DFT-PBEsol predicts that MgZn3S2Se2 in P3m1, No. 156 (at 4 GPa) has a volumetric change of -5.250 %.